DFT results

ordered SnS$_{0.5}$Se$_{0.5}$, two-dimensional structure, biaxially strained in plane by +0.75% by DFT (PBEsol) => VBM depth below vacuum 4.41 eV
C$_{4}$H$_{10}$Cl$_{2}$N$_{6}$O$_{4}$Zn in P2$_{1}$/c, 4 GPa by DFT (PBEsol) => lowest zone-centre optic mode frequency (negative when imaginary) 52.08 cm-1, ε$_{∞}$ (isotropic average) 3.148, isotropically averaged refractive index n(λ → ∞) 1.774
MnCu$_{4}$Al$_{5}$ in P4/mmm, (100) biaxial strain, ε = -1.5% by DFT (PBEsol) => magnetic moment 0.10 Bohr magnetons per atom
ordered Cd$_{0.25}$Hg$_{0.25}$Zn$_{0.5}$Te in Pm by PET-OMat-S (machine-learned potential) => lowest zone-centre optic mode frequency (negative when imaginary) 19.47 cm-1